First-principles data

InGaZnO₄ with an amorphous structure, O atom (bonded to 3 In and 1 Zn; 2.73 Å from the defect) at interstitial H (charge +1; as a hydroxyl; nearest metals Ga at 2.4 Å, Ga at 2.5 Å, In at 2.5 Å, In at 2.6 Å and Zn at 3.3 Å) by r²SCAN (remark: such values missed their lab check; a learned potential made the glass; the sign means little, as η is near 1) => quadrupole coupling C_Q of ¹⁷O 1.83 MHz, field-gradient asymmetry η 0.93